Calculated properties

| compound | case | method | remark | E_rel of OH next to two trapped electrons (charge -1, hydride taken as zero) [eV] |
|---|---|---|---|---|
| hydrogen interstitial defect in amorphous In-Si-Zn oxide of metal composition In:Si:Zn = 3:1:2 | average over sites | hybrid DFT (HSE06) | a learned potential made the glass; not checked against measurements; some of its traps are shallow in r2SCAN, and may ionise in a larger cell | -0.50 |
| hydrogen interstitial defect in amorphous In-Ga-Zn oxide of metal composition In:Ga:Zn = 10:1:1 | average over sites | HSE06 (relaxed in HSE06) | a learned potential made the glass; not checked against measurements; some of its traps are shallow in r2SCAN, and may ionise in a larger cell | -0.34 |